Simulation summary

Calculations on MoCl5 adsorbed on a full inhibitor layer of butyl(dimethylamino)dimethylsilane (bound by SiMe2(nBu)(NMe2) → SiC8H20N* + ½ H2; 2.0 per nm²), less one molecule per cell, on Mo(110) (clean surface) (1.54 nm² slab cell, gas phase at 10 Pa) with transition-state theory on r2SCAN+rVV10 (remark: not checked against measurements; with estimated vibrations) yield a log10 of the equilibrium fractional coverage by the intact molecule at 400 °C, ignoring reactions of 0.0.

With transition-state theory on optB88-vdW//r2SCAN+rVV10, we obtain for bis(cyclopentadienyl)ruthenium adsorbed on a full inhibitor layer of trimethoxy(propyl)silane (bound by Si(nPr)(OMe)3 → SiC5H13O2* + CH3O*; 1.7 per nm²), less one molecule per cell, on bare TiN(100) surface (1.78 nm² slab cell, gas phase at 10 Pa) (remark: not checked against measurements; with estimated vibrations) a log10 of the equilibrium fractional coverage by the intact molecule at 250 °C, ignoring reactions of -3.3.

Calculations on MoCl5 adsorbed on a full inhibitor layer of butylphosphonic acid (bound by BuPO3H2 + OH* → PC4H10O3* + H2O; 3.4 per nm²) on a-TiO2 with an OH site density of 4.1 sites/nm² (1.46 nm² slab cell, gas phase at 10 Pa) with transition-state theory on r2SCAN+rVV10 (remark: not checked against measurements; one patch of a glass that a learned potential made; with estimated vibrations) yield a log10 of the equilibrium fractional coverage by the intact molecule at 400 °C, ignoring reactions of -8.0.

Calculations on tetrakis(ethylmethylamido)hafnium adsorbed on a full inhibitor layer of acetic acid (bound by AcOH → C2H3O2* + ½ H2; 7.6 per nm²), less one molecule per cell, on Ru(0001) (clean surface) (1.57 nm² slab cell, gas phase at 10 Pa) with transition-state theory on optB88-vdW//r2SCAN+rVV10 (remark: not checked against measurements; with estimated vibrations) yield a log10 of the equilibrium fractional coverage by the intact molecule at 250 °C, ignoring reactions of -8.4.

Calculations on MoO2Cl2 adsorbed on a full inhibitor layer of (3-aminopropyl)triethoxysilane (bound by APTES + H* → SiC7H18NO2* + C2H6O; 1.4 per nm²) on a-SiO2 with an OH site density of 4.1 sites/nm² (1.45 nm² slab cell, gas phase at 10 Pa) with transition-state theory on optB88-vdW//r2SCAN+rVV10 (remark: not checked against measurements; one patch of a glass that a learned potential made; the slab has a lower form; with estimated vibrations) yield a log10 of the equilibrium fractional coverage by the intact molecule at 400 °C, ignoring reactions of -7.2.

Calculations on Mo(CO)6 adsorbed on a full inhibitor layer of acetylacetone (enol) (bound by Hacac + OH* → C5H7O2* + H2O; 3.6 per nm²) on amorphous Al2O3 with 7.2 OH per nm² (1.11 nm² cell, gas at 10 Pa) with transition-state theory on rev-vdW-DF2//r2SCAN+rVV10 (remark: not checked against measurements; one patch of a glass that a learned potential made; the slab has a lower form; with estimated vibrations) yield a log10 of the equilibrium fractional coverage by the intact molecule at 250 °C, ignoring reactions of -9.9.

With transition-state theory on HSE06-D3(BJ)//r2SCAN+rVV10, we obtain for MoO2Cl2 adsorbed on a full inhibitor layer of CF3C2H4SH (bound by CF3C2H4SH + NH2* → C3H4SF3* + NH3; 3.4 per nm²), less one molecule per cell, on amorphous Si3N4 with 4.3 NH2 and 4.3 NH per nm² (1.16 nm² cell, gas at 10 Pa) (remark: not checked against measurements; one patch of a glass that a learned potential made; the reference layer relaxed to a lower form; the slab has a lower form; with estimated vibrations) a log10 of the equilibrium fractional coverage by the intact molecule at 400 °C, ignoring reactions of -7.1.

Calculations on methylsilane adsorbed on Si0.5Ge0.5(100)-(2×1), with one H on each dimer atom (1.22 nm² cell, gas at 10 Pa) with transition-state theory on ωB97M-V//r2SCAN+rVV10 (remark: not checked against measurements; one random arrangement of the alloy) yield a log10 of the equilibrium fractional coverage by the intact molecule at 250 °C, ignoring reactions of -8.2.